{"compound": "MgSn2O5", "space_group": "P-1", "method": "HSE06", "theoretical energy gap [eV]": 3.80}
{"compound": "GaAl3P2S3", "space_group": "P2_1", "system": "(100) facet", "method": "r²SCAN", "ionization energy [eV]": 6.48}
{"compound": "TiNb2C3", "space_group": "Immm", "system": "spin-orbit: if heavy", "method": "r2SCAN with the coupling to phonons", "Sommerfeld coefficient γ (r2SCAN, SOC-corrected where applicable) [mJ/(mol K²)]": 7.42}
{"compound": "CuPtO2", "space_group": "Pmna", "system": "temperature: 300, mass of: Pt, mass: 106.4", "method": "Boltzmann equation in PET-OMat, on a structure that the potential relaxed and DFT didn't, with Pt's mass set to 106.4", "remark": "without scattering by spins", "κL along b at 300 K (BTE, MLIP, one element's mass modified) [W/m-K]": 20.69, "c-axis κL at 300 K (MLIP, phonon BTE, one element's mass modified) [W/m-K]": 24.97}
{"compound": "LiGaGe2N4", "space_group": "I-42m", "system": "temperature: 300", "method": "r2SCAN+rVV10", "c-axis κ_lat at 300 K from first-principles Boltzmann transport (r²SCAN) [W/m-K]": 78.70, "increase in lattice thermal conductivity on isotopic purification at 300 K (dispersion-corrected r2SCAN) [%]": 14.0}
{"compound": "BiMoN3", "space_group": "R3c", "method": "HSE06", "theoretical energy gap [eV]": 1.41}
{"compound": "La2CuSbSe4S", "space_group": "Pnma", "method": "r2SCAN+rVV10", "shear modulus G [GPa]": 24, "Young modulus [GPa]": 65}
{"compound": "Ta12C7N", "space_group": "R3", "method": "r²SCAN", "density [g/cm³]": 14.82, "energy above the convex hull of competing phases [meV/atom]": 69, "cohesive energy [eV per atom]": 8.34, "density of states at the Fermi energy [per eV per atom]": 0.50}
{"compound": "Cs2AgNbTe4", "space_group": "P-1", "system": "temperature: 300", "method": "Boltzmann equation in PET-MAD, on a structure that the potential relaxed and DFT didn't", "relative weight of the Wigner coherence term in κ_lat at 300 K (BTE with an ML interatomic potential) [%]": 31.09, "τ_4ph⁻¹/τ_tot⁻¹ for heat-carrying phonons at T = 300 K (machine-learned potential, Boltzmann equation) [%]": 13.1, "MFP below which phonons contribute 50% of κ_lat at 300 K (ML potential, BTE) [nm]": 7.9, "lattice thermal conductivity κa at 300 K (Boltzmann transport, ML potential) [W/m-K]": 0.25, "MLIP-BTE κl ∥ b at 300 K [W/m-K]": 0.24, "lattice thermal conductivity along the c axis at 300 K (BTE, MLIP) [W/m-K]": 0.22}
{"compound": "pseudowollastonite (CaSiO3)", "space_group": "C2/c", "method": "PBE0", "high-frequency dielectric constant": 2.61, "lowest zone-center optical phonon frequency [cm-1]": 66, "maximum zone-center phonon frequency with LO-TO splitting [cm-1]": 1178}
{"compound": "disilicon trioxide", "space_group": "P6_322", "method": "r²SCAN", "density [g/cm³]": 2.27, "cohesive energy [eV per atom]": 6.16}
{"compound": "MgIn2GeP4", "space_group": "I-42m", "method": "HSE06", "average volume per atom [Å³/atom]": 23.8}